HSEsol gives K2Li2AsBr [R3m] a calculated electronic band gap of 0.9 eV.

DFT-PBEsol predicts that NbMo3 [Cmmm] (+2% uniaxial strain along [010]) has a calculated electronic band gap of 0.0 eV.

DFT-PBE gives Y3Ni13B2 [P6/mmm] (+1.5% biaxial strain in the (0001) plane) a calculated electronic band gap of 0.0 eV.

HSE06@PBE predicts that LiC [Immm] (-2% isotropic strain within the (001) plane) has a calculated electronic band gap of 4.5 eV.

DFT-HSE06 predicts that a 2D form of antimony telluride has a calculated electronic band gap of 1.0 eV.

HSE06@PBE predicts that CdSnBr4 [C2/m] has a calculated electronic band gap of 3.0 eV.

optB88-vdW gives PtSTe [P3m1] (at a pressure of 0.5 GPa) a calculated electronic band gap of 0.0 eV.

PBE+D3 gives Si5GeN8 [Pm] a calculated electronic band gap of 3.9 eV.

DFT (LDA) predicts that BaCd2CSe [P3m1] (+2% isotropic strain within the (0001) plane) has a calculated electronic band gap of 0.2 eV.

HSEsol predicts that ScInN2 [P4/mmm] (-0.5% uniaxial strain along [001]) has a calculated electronic band gap of 1.7 eV.

PBE0 gives sodium chloride [Fm-3m] (with the lattice vectors of NaBr) a calculated electronic band gap of 6.6 eV. Experimentally, unstrained NaCl (rock salt (B1), Fm-3m) has a band gap of 8.44 eV.

HSE06@PBE gives La8N4S3Se3 [Pm] (-1.5% biaxial strain in the (001) plane) a calculated electronic band gap of 1.8 eV.

PBE+D3(BJ) predicts that PbSiP2 [P3m1] (-1.5% biaxial strain parallel to (0001), zero out-of-plane strain) has a calculated electronic band gap of 0.0 eV.

HSE06@PBE predicts that HfGeZr2O8 [P1] (+1.5% uniaxial strain along [100], other dimensions held) has a calculated electronic band gap of 5.7 eV.

HSE06@PBE gives defect chalcopyrite HgAl2S4 (with the lattice vectors of HgGa2S4) a calculated electronic band gap of 3.1 eV.

rev-vdW-DF2 predicts that VPbS2 [P6_3/mmc] has a calculated electronic band gap of 0.0 eV.

DFT-PBE predicts that Ba4CdO5 [I4/mmm] has a calculated electronic band gap of 1.7 eV.

GW (G₀W₀@PBE) gives aluminum phosphate [I-4] a calculated electronic band gap of 9.0 eV. As measured, AlPO4 (phase not stated) has an optical gap of 8.1 eV.

HSEsol predicts that a 2D form of MoSeTe (isotropic in-plane strain of +1.2%) has a calculated electronic band gap of 1.8 eV.

PBE+D3 predicts that In3GaP2As2 [Cm] (-1.6% isotropic strain within the (010) plane) (remark: doubtful: the gap is so narrow that the bands may be crossed or inverted) has a calculated electronic band gap of 0.1 eV.

DFT-HSE06 gives tetragonal perovskite lead titanate (-3.6% biaxial strain parallel to (001), zero out-of-plane strain) a calculated electronic band gap of 2.7 eV.

HSE06@PBE gives SnGe3Se4 [Pm] (-1% uniaxial strain parallel to [100]) a calculated electronic band gap of 1.0 eV.

revPBE predicts that CsCl-type HgMn has a calculated electronic band gap of 0.0 eV. Experiment gives it a band gap of 0 eV (metallic, no gap).

PBE+rVV10L predicts that BAlN2 [P3m1] has a calculated electronic band gap of 4.2 eV.